compound & system & functional & remark & In 1s XPS binding energy shift (initial-state approximation) referenced to the mean of all In sites in the defect-free film [eV] & ΔE$_{B}$(In 1s, initial state) with respect to the same site in the defect-free cell [eV] \\
\hline
amorphous InGaZnO4 of low density (4.75 g/cm³) & In atom (with a share of the trapped electrons; neighbours O at 2.14, 2.14, 2.20 and 2.31 Å; nearest metal Ga at 2.78 Å; 1.9 Å from the defect) at an O vacancy (charge 0; the missing O was bonded to 1 In, 1 Ga and 1 Zn; nearest metals Ga at 1.5 Å, In at 1.9 Å, Zn at 2.2 Å, Ga at 3.3 Å and Ga at 3.4 Å) & DFT (r2SCAN) & not checked against measurements; a learned potential made the glass; with the core hole its sign may differ & -0.37 & 0.35 \\